DFT results

Q: What does DFT (r2SCAN) give for GaAl<sub>2</sub>AsSb<sub>2</sub> in P3m1 (biaxially strained by -1.5% in the (0001) plane)?
A: The computed smallest direct gap is 0.742 eV.

Experiment gives unstrained LiCl (NaCl structure, Fm-3m) a band gap of 9.4 eV.
Task: estimate the PBE0 result for B1 LiCl (biaxially strained by +1% in the (110) plane).
Answer: computed smallest direct gap 8.576 eV